Calculated properties

According to GGA-PBEsol, Mg2AgAuO4 [No. 65] has a D(E) averaged from about 0.4 eV below to about 0.4 eV above EF of 0.293 states/eV per atom, a Hill shear modulus of 53.84 GPa, an aggregate Young's modulus Y (VRH) of 143.3 GPa, a Γ-point frequency of the computational cell's topmost phonon branch of 650.6 cm^-1, a Poisson's ratio (Voigt–Reuss–Hill average) of 0.330 and a longitudinal sound speed in the polycrystalline material of 5.372 km s⁻¹.
According to HSE12, a neutral vacancy on the Rh sublattice (V_Rh) (site 3 of 3) in La2Rh4InSn3 [No. 115] (30-site supercell) has a D(E) averaged from about 0.4 eV below to about 0.4 eV above EF of 0.474 states/eV per atom.